First-principles data

* wurtzite AlN with Zn on 6.25% of the cation sites and compensating vacancies on 2.08% of the N sites, stress-free, one quasi-random Al45Zn3N47 cell, uniform polarization reversal through the layered hexagonal structure: LDA (remark: not checked against measurements) switching barrier Eb 165.9 meV per formula unit, ΔE(reversed − initial), same dopant site occupancy 2.4 meV per formula unit